When ZnAl2O4 spinel (space group Fd-3m) (+3.6% biaxial strain in the (111) plane) is calculated with evGW0@PBEsol, the calculated smallest direct gap is 6.007 eV.